orthorhombic TiSi2 (space group Cmcm), slip along [100] on the (001) plane, between atomic planes 1.78 Å apart, axes a < c < b by LDA on r2SCAN geometries (remark: not checked against measurements) -> unstable stacking fault energy (also relaxed sideways) 1540 mJ/m²
surface reaction CH2CNHCH_ads → CH2CNHC_ads + H_ads on single-crystal Ru(0001) by rev-vdW-DF2 (remark: not checked against measurements) -> reaction energy (each species adsorbed separately) -0.26 eV
a-SiO2, one HCl molecule, at one cell's lowest site, centred 3.03 Å from the nearest atom of the undisturbed glass, closest contact H to O 1.90 Å by r2SCAN on r2SCAN+rVV10 geometries (remark: not checked against measurements; a learned potential made the glass) -> solution energy (from the free gas, negative if bound) -0.19 eV
gas-phase reaction Mo(PF3)6 → Mo(PF3)5 + PF3 by ωB97M(2)//PBE0-D3(BJ) (remark: this method missed its lab check) -> bond dissociation enthalpy at 298 K 189.9 kJ/mol